Task: estimate the r²SCAN result for NiYSi3 (Cmmm).
Answer: incompressibility 128 GPa

Q: What does r²SCAN give for Ba8Hf6O19(O2) (P1)?
A: The formation energy is -3.44 eV/atom.